the reaction IrCl(CO)3* → IrCl(CO)2* + CO* on Si-terminated IrSi(011) (axes b < a < c) precovered with 7.6 Cl per nm², 1.57 nm² cell; rev-vdW-DF2 (remark: this method missed its lab check on clean surfaces' barriers; the layer rearranges into a higher form than its reference, and a lower one may exist); saddle-point energy with respect to the gaseous reactant: -0.28 eV; ΔEa,app (covered − clean), with gas-phase reference states: 2.64 eV
ZrSiO4 (I41/amd), interstitial Mn; HSE06 hybrid DFT (remark: a lower state may be missing; this method missed its lab check on levels); spectral width of the emission at T = 300 K (h⁺ capture, initial q = +1): 0.65 eV
amorphous Ga-Zn oxide (Ga:Zn = 2:1), Zn atom (neighbours O at 1.95, 1.97, 2.06 and 2.12 Å; nearest metal Ga at 2.84 Å; 3.94 Å from the defect) at an O vacancy (charge +2; the missing O was bonded to 3 Ga; nearest metals Ga at 2.5 Å, Ga at 3.3 Å, Zn at 3.3 Å, Zn at 3.4 Å and Ga at 3.5 Å); LAK on r²SCAN geometries (remark: such values missed their lab check; a learned potential made the glass; includes a lasting rearrangement of the glass); ⁶⁷Zn quadrupolar coupling constant C_Q: -20.7 MHz; asymmetry ηQ of the quadrupole coupling tensor: 0.86
β-gallium(III) oxide (C2/m, no. 12), Be_Ga–In_Ga pair, charge +1, spin 1, on the Ga site with 4 O at a mean 1.84 Å and the Ga site with 6 O at a mean 2.00 Å, about C1 symmetry, nucleus: O with 1 Be at 1.76 Å, 1 Ga at 2.16 Å and 1 In at 2.26 Å, with the most spin; HSE06 hybrid DFT; p-orbital spin population in the atom's PAW sphere: 0.728 electrons
CoCl2···Si2H6 precursor complex on the gas-phase silylation pathway to Co(SiH3)Cl + SiH3Cl, on the quartet potential energy surface; ωB97X-D3(BJ); distance between the Co and Cl atoms whose bond is broken in the reaction: 2.18 Å; cobalt-chlorine bond order from Mayer analysis for the bond that the reaction breaks: 0.89; length of the Si-Si bond cleaved in the reaction: 2.34 Å; Mayer BO for the Si-Si bond that undergoes cleavage: 0.88; separation of the cobalt and silicon atoms between which the reaction forms a bond: 2.75 Å; MBO(Co–Si) for the bond formed during the reaction: 0.23
wurtzite aluminum nitride (P63mc, no. 186), Hf_Al–Hf_Al pair, charge 0, spin 1, about Cs symmetry, nucleus: Al with 4 N at 1.85 to 1.90 Å, 3.03 Å from the atom with the most spin; HSE06 hybrid DFT (remark: the ground state is unsure); ²⁷Al quadrupolar coupling constant: -3.44 MHz; asymmetry of the EFG tensor: 0.51; net unpaired spin inside the atomic Voronoi polyhedron: 0.041 electrons; spin-up minus spin-down s occupation in the atom's PAW sphere: 0.002 electrons; p-orbital spin population in the atom's PAW sphere: 0.002 electrons; d-orbital spin population in the atom's PAW sphere: 0.006 electrons
OH-terminated α-cristobalite SiO2(101) with 4.9 OH nm⁻² as single silanols, reaction O-Si(NCO)3* + NH3 → O-Si(NCO)2(NH2)* + HNCO (co-reactant's ligand exchange; following O-H* + Si(NCO)4 → O-Si(NCO)3* + HNCO; the grafted Si is bonded to one O of the surface), computational cell spanning 1.63 nm^2; transition-state theory on RPBE//r²SCAN+rVV10 (remark: r2SCAN+rVV10 missed its lab check on barriers; other bonds change too; the reference surface relaxed to a lower form); log_10 r for barrier crossing from the gas phase (r in s⁻¹ per unoccupied site, p = 1 Torr, T = 100 °C): -11.8; log_10 r for barrier crossing from the gas phase (r in s⁻¹ per unoccupied site, p = 1 Torr, T = 200 °C): -9.0; log_10 r for barrier crossing from the gas phase (r in s⁻¹ per unoccupied site, p = 1 Torr, T = 300 °C): -7.1; log_10 r for barrier crossing from the gas phase (r in s⁻¹ per unoccupied site, p = 1 Torr, T = 400 °C): -5.8
fluorine diffusion from below toward the W(110) surface, most weakly bound atom of a 10.5 atoms/nm² F adlayer (6 per cell), the rest remaining adsorbed, from its most stable site at a depth of 2.15–4.3 Å to its most stable subsurface site within 2.15 Å of the surface; RPBE on rescaled rev-vdW-DF2 geometries (remark: not checked against measurements; the saddle leads to a state with another adatom moved; not the effective barrier, as the route passes a lower minimum that would trap the atom); transition-state energy relative to the initial state, excluding zero-point energy: 0.66 eV
hydroxylated m-HfO2(-111) slab carrying 2.3 terminal OH and 2.3 bridging OH groups per square nanometre, reaction O-AlEt2* + H2O → O-AlEt(OH)* + C2H6 (co-reactant's ligand exchange; following O-H* + AlEt3 → O-AlEt2* + C2H6; the grafted Al is bonded to one O and one OH of the surface), computational cell spanning 1.31 nm^2; HSE06-D3(BJ)//r²SCAN+rVV10; theoretical E_gap (thin slab, incl. surface states, before reaction): 4.73 eV; position of the slab's highest filled level on the vacuum scale prior to the reaction step: -6.51 eV; lowest unoccupied energy level of the starting slab with respect to vacuum: -1.78 eV; theoretical HOMO–LUMO gap of the thin slab at the TS (including surface states): 5.28 eV; theoretical gap between the highest occupied and lowest unoccupied levels of the reacted thin slab (surface states included, any gaseous product removed): 5.42 eV; E_HOMO (slab, vs. vacuum, after reaction, any gas product removed): -7.07 eV
reaction Ti(N(CH3)2)2Cl2* + SiI3* → Ti(N(CH3)2)2Cl* + SiClI3* on Si-terminated C49-TiSi2(021) (axes a < c < b); harmonic transition-state theory on rev-vdW-DF2 (remark: this method missed its lab check on barriers; further bonds break past the saddle); log10 of the backward rate constant in site⁻¹ s⁻¹ at 300 °C and unit coverages: 13.1
HfN (hafnium nitride) (Fm-3m, no. 225), P bound to the Hf vacancy, vacancy creation plus P insertion beside 1 N, PH3 dissociating to supply P and give off H2, removed Hf at the pure element's chemical potential; RPBE on rescaled r²SCAN geometries (remark: not checked against measurements); dissolution energy neglecting zero-point vibrations: 4.89 eV; zero-point-corrected dissolution energy (zero-point term from r²SCAN): 4.73 eV
orthorhombic (Pca2_1) Hf0.5Zr0.5O2(001) ferroelectric capacitor with Ti-terminated TiN(111) electrodes at zero bias, 8 cation planes thick, ordered alloy, rock-salt TiN strained to fit the film, abrupt single-domain model, polarization counted from cubic fluorite, with 1/6 O removed for each outermost cation at its top interface; LDA on r²SCAN+rVV10 geometries (remark: not checked against measurements; a band edge is near the Fermi level in r2SCAN+rVV10, so carriers may spill into the film; electrons in the film probably pin an interface's barrier); up-minus-down polarization difference in n-type SBH, averaged over both electrodes: -0.04 eV